* La2NiZn (Fm-3m), on the lattice of Y2NiZn: optB88-vdW total magnetic moment per atom 0.00 μB per atom
* V3Co4Zn (R-3m), on the lattice of Ti3Co4Zn: BEEF-vdW total magnetic moment per atom 0.63 μB per atom
* Au2AgCoIn2 (P-4m2): GGA-PBEsol (remark: not the ground state) total magnetic moment per atom 0.27 μB per atom
* rhombohedral InFeB2O6 (R-3), uniaxially strained by +1% along [11-20]: TASK (remark: not the ground state) total magnetic moment per atom 0.50 μB per atom
* antiperovskite Mn3PtN (Pm-3m): r²SCAN (remark: not the ground state) total magnetic moment per atom 2.22 μB per atom
* rhombohedral RuAlCl6 (R-3m), uniaxially strained by +2% along [0001]: LDA (remark: not the ground state) total magnetic moment per atom 0.00 μB per atom
* rhombohedral BaSrLaRuO6 (R3): r²SCAN (remark: not the ground state) total magnetic moment per atom 0.30 μB per atom
* B2 MnPd (Pm-3m), +2.4% biaxial strain in the (001) plane, other dimensions held: rev-vdW-DF2 (remark: not the ground state) total magnetic moment per atom 2.22 μB per atom
* tetragonal manganese mononitride (I4/mmm): PBEsol+SOC total magnetic moment per atom 0.00 μB per atom
* PtNO2F6 (Cmmm), at 4.5 GPa: r²SCAN total magnetic moment per atom 0.10 μB per atom
* MnZn3Te4 (P-42m), +0.8% biaxial strain in the (110) plane: GGA-PBEsol total magnetic moment per atom 0.00 μB per atom
* hexagonal Cd2MnO3 (P6_3mc): HSE (remark: not the ground state) total magnetic moment per atom 0.83 μB per atom
* hexagonal CoPd5 (P-62m): HSE03 (remark: doubtful: the run may have ended in a false, metastable or unconverged electronic or spin state) total magnetic moment per atom 0.67 μB per atom
* cubic manganese aluminum (Pm-3m), +1.6% equibiaxial strain in (110): LDA total magnetic moment per atom 0.90 μB per atom
* tetragonal MnAl2 (P4/mmm), constrained to the MnGa2 lattice: GGA-PBEsol total magnetic moment per atom 0.36 μB per atom
* hexagonal CoNi5 (P-62m), constrained to the CoPd5 lattice: r²SCAN total magnetic moment per atom 1.04 μB per atom